gaseous BH3(NCMe), NCMe: acetonitrile; PBE0-D3(BJ); molecular dipole moment 7.28 D; HOMO level -7.66 eV; calculated E_LUMO − E_HOMO 6.96 eV; vibrational zero-point energy 202.3 kJ/mol; standard entropy S° at 298 K 297 J/(mol K); wavenumber of the strongest IR-active mode in the harmonic approximation 2510 cm-1